Simulation summary

PET-OMAD-S (machine-learned potential) gives AlIn$_2$Te$_2$S$_2$ (Cm) a polycrystalline shear modulus in the Voigt-Reuss-Hill approximation of 21.07 GPa, a Young's modulus (Voigt–Reuss–Hill average) of 54.02 GPa, a Hill-averaged Poisson ratio of 0.282, a v$_L$ (polycrystal) of 3.542 km/s, a polycrystalline shear wave velocity of 1.952 km/s and a θ$_D$ from elastic constants of 222.4 K.
PET-OMat-S (machine-learned potential) gives Y$_4$ZnSi$_3$ (P4/mmm) a polycrystalline shear modulus in the Voigt-Reuss-Hill approximation of 18.93 GPa, a Young's modulus (Voigt–Reuss–Hill average) of 52.05 GPa, a single-crystal elastic constant C11 of 93.36 GPa, a single-crystal elastic constant C12 of 45.62 GPa, a single-crystal elastic constant C13 of 62.85 GPa and a single-crystal elastic constant C33 of 100.5 GPa.
PET-OMAD-S (machine-learned potential) gives In$_5$NP$_3$As (Imm2) a polycrystalline shear modulus in the Voigt-Reuss-Hill approximation of 31.16 GPa, a Young's modulus (Voigt–Reuss–Hill average) of 81.69 GPa, a Hill-averaged Poisson ratio of 0.311, an empirically estimated Vickers hardness of 4.706 GPa, a v$_L$ (polycrystal) of 4.617 km/s and a polycrystalline shear wave velocity of 2.420 km/s.
PET-OMat-S (machine-learned potential) gives HfTi$_2$Cu$_3$ (P$\bar{3}$m1) a polycrystalline shear modulus in the Voigt-Reuss-Hill approximation of 33.94 GPa, a Young's modulus (Voigt–Reuss–Hill average) of 93.17 GPa, a single-crystal elastic constant C11 of 181.2 GPa, a single-crystal elastic constant C12 of 91.58 GPa, a single-crystal elastic constant C13 of 88.41 GPa and a single-crystal elastic constant C33 of 197.2 GPa.
SevenNet-l3i5 (machine-learned potential) predicts that GaBiO$_4$ (Cmmm) has a polycrystalline shear modulus in the Voigt-Reuss-Hill approximation of 62.15 GPa, a Young's modulus (Voigt–Reuss–Hill average) of 162.3 GPa, a Hill-averaged Poisson ratio of 0.306, a v$_L$ (polycrystal) of 5.385 km/s, a polycrystalline shear wave velocity of 2.849 km/s and a θ$_D$ from elastic constants of 409.8 K.
SevenNet-l3i5 (machine-learned potential) predicts that Mo$_3$Au$_2$ (I4/mmm) has a polycrystalline shear modulus in the Voigt-Reuss-Hill approximation of 38.22 GPa, a Young's modulus (Voigt–Reuss–Hill average) of 107.7 GPa, a single-crystal elastic constant C11 of 208.0 GPa, a single-crystal elastic constant C12 of 197.2 GPa, a single-crystal elastic constant C13 of 166.3 GPa and a single-crystal elastic constant C33 of 324.4 GPa.
PBEsol gives CuAl$_5$O$_8$ (F$\bar{4}$3m) a polycrystalline shear modulus in the Voigt-Reuss-Hill approximation of 83.82 GPa, a Young's modulus (Voigt–Reuss–Hill average) of 221.3 GPa, a single-crystal elastic constant C11 of 305.1 GPa, a single-crystal elastic constant C12 of 154.7 GPa, a single-crystal elastic constant C44 of 90.12 GPa and a Γ-point frequency of the computational cell's topmost phonon branch of 793.7 1/cm.
PBEsol predicts that YScAlN3 (C2/m) has a polycrystalline shear modulus in the Voigt-Reuss-Hill approximation of 115.9 GPa, a Young's modulus (Voigt–Reuss–Hill average) of 290.2 GPa, a Hill-averaged Poisson ratio of 0.252, a v$_L$ (polycrystal) of 8.396 km/s, a polycrystalline shear wave velocity of 4.836 km/s and a θ$_D$ from elastic constants of 711.8 K.
PET-OMAD-S (machine-learned potential) predicts that CuGaSe2 (P-4m2) has a polycrystalline shear modulus in the Voigt-Reuss-Hill approximation of 27.19 GPa, a Young's modulus (Voigt–Reuss–Hill average) of 71.88 GPa, a single-crystal elastic constant C11 of 108.5 GPa, a single-crystal elastic constant C12 of 36.49 GPa, a single-crystal elastic constant C13 of 56.33 GPa and a single-crystal elastic constant C33 of 88.83 GPa.
PET-OMat-S (machine-learned potential) gives ZrPdAl (P6$_3$/mmc) a polycrystalline shear modulus in the Voigt-Reuss-Hill approximation of 30.46 GPa, a Young's modulus (Voigt–Reuss–Hill average) of 84.50 GPa, a single-crystal elastic constant C11 of 172.2 GPa, a single-crystal elastic constant C12 of 143.1 GPa, a single-crystal elastic constant C13 of 66.57 GPa and a single-crystal elastic constant C33 of 226.6 GPa.
PET-OMat-S (machine-learned potential) predicts that ZrTiPd (I4mm) has a polycrystalline shear modulus in the Voigt-Reuss-Hill approximation of 37.46 GPa, a Young's modulus (Voigt–Reuss–Hill average) of 102.0 GPa, a single-crystal elastic constant C11 of 183.0 GPa, a single-crystal elastic constant C12 of 81.59 GPa, a single-crystal elastic constant C13 of 114.4 GPa and a single-crystal elastic constant C33 of 128.7 GPa.
PET-MAD-S 1.6 (machine-learned potential) predicts that InAl$_2$AsPSb (C2) has a polycrystalline shear modulus in the Voigt-Reuss-Hill approximation of 31.22 GPa, a Young's modulus (Voigt–Reuss–Hill average) of 80.03 GPa, a Γ-point frequency of the computational cell's topmost phonon branch of 386.5 1/cm, an enthalpy of mixing ΔH$_{mix}$ from the Imm2 end members InAl$_2$P$_2$Sb and InAl$_2$As$_2$Sb of 0.081 meV atom⁻¹, a Hill-averaged Poisson ratio of 0.282 and an empirically estimated Vickers hardness of 4.714 GPa.